Computed values

Crystal  Space group  Case  Theory  Remark  Formation energy at the VBM for charge state +6 [eV]  Formation energy for EF in the middle of the band gap [eV]
tetragonal PbTiO3  P4mm  Si on O's site, on the 1b site with 1 Ti neighbours at a mean 1.76 Å, in the growth that favours it most, with chemical potentials relative to the elements of -3.77 eV for Si and -2.69 eV for O  r2SCAN with HSE06 band edges  an unsure finite-size correction; not checked against measurements  -5.48  3.69